DFT results

When AgSe3 (space group P4/mmm) is calculated with PBE+D4, the lowest zone-centre optic mode frequency (negative when imaginary) is 23.68 cm^-1.